DFT results

[ωB97M-V//ωB97X-D3(BJ)] gas-phase reaction TiF₄(OH₂)⁻ (weakly bound complex) → TiF₄⁻ + H₂O (remark: not checked against measurements): dissociation energy at 0 K = 0.48 eV
[ωB97M-V//ωB97X-D3(BJ)] the gas-phase dissociation AlCl(OH2)⁺ → Al(OH2)⁺ + Cl (remark: not checked against measurements): dissociation energy at 0 K = 2.42 eV
[ωB97M-V//ωB97X-D3(BJ)] gas-phase Cl-loss channel [AgCl(C₂H₄)]⁺ → [Ag(C₂H₄)]⁺ + Cl (remark: not checked against measurements): dissociation energy at 0 K = 0.75 eV
[ωB97M-V//ωB97X-D3(BJ)] gas-phase dissociation Pd(allyl)H⁺ (rearranged) → Pd(allyl) + H⁺ (remark: not checked against measurements; unsure, as CCSD(T) disagrees): dissociation energy at 0 K = 9.51 eV
[ωB97M-V//ωB97X-D3(BJ)] [CHClI₂]⁻ (loose complex) → Cl⁻ + CHI₂ in the gas phase (remark: not checked against measurements): dissociation energy at 0 K = 1.07 eV
[ωB97M-V//ωB97X-D3(BJ)] gas-phase dissociation CuCp(CO)⁺ → Cu(CO) + Cp⁺ (remark: not checked against measurements): dissociation energy at 0 K = 4.35 eV
[ωB97M-V//ωB97X-D3(BJ)] the gas-phase dissociation Nb(NH2)4⁻ → Nb(NH2)3 + NH2⁻ (remark: not checked against measurements; a ground state's spin is unsure; the ion is at best metastable): dissociation energy at 0 K = 2.97 eV
[ωB97M-V//ωB97X-D3(BJ)] dissociation of HfH₃⁻ into HfH₂ and H⁻ in the gas phase (remark: not checked against measurements; a ground state's spin is unsure; spin-contaminated): dissociation energy at 0 K = 2.82 eV
[ωB97M-V//ωB97X-D3(BJ)] gas-phase dissociation Zr(MeCp)Me⁻ → ZrMe⁻ + MeCp (remark: not checked against measurements; a ground state's spin is unsure): dissociation energy at 0 K = 4.15 eV
[ωB97M-V//ωB97X-D3(BJ)] gas-phase dissociation SnCl2(py)⁺ → SnCl(py) + Cl⁺, py: pyridine (remark: not checked against measurements): dissociation energy at 0 K = 8.92 eV
[ωB97M-V//ωB97X-D3(BJ)] the gas-phase dissociation W(CO)4(NH3)⁺ → W(CO)4 + NH3⁺ (remark: not checked against measurements; far from the other functionals): dissociation energy at 0 K = 4.57 eV
[ωB97M-V//ωB97X-D3(BJ)] gas-phase dissociation Ga(tBu)3⁺ → Ga(tBu)2⁺ + tBu (remark: not checked against measurements): dissociation energy at 0 K = 0.86 eV
[ωB97M-V//ωB97X-D3(BJ)] gas-phase dissociation BCl2(OPh)⁺ → BCl(OPh)⁺ + Cl (remark: not checked against measurements): dissociation energy at 0 K = 2.87 eV
[ωB97M-V//ωB97X-D3(BJ)] gas-phase dissociation GeMe3(StBu)⁻ → GeMe3⁻ + StBu (remark: not checked against measurements; the ion is at best metastable): dissociation energy at 0 K = 1.56 eV
[ωB97M-V//ωB97X-D3(BJ)] gas-phase dissociation MoO(OEt)⁺ → Mo(OEt)⁺ + O (remark: not checked against measurements): dissociation energy at 0 K = 6.12 eV
[ωB97M-V//ωB97X-D3(BJ)] gas-phase dissociation SiMeF3⁺ → SiF3 + CH3⁺ (remark: not checked against measurements): dissociation energy at 0 K = 2.47 eV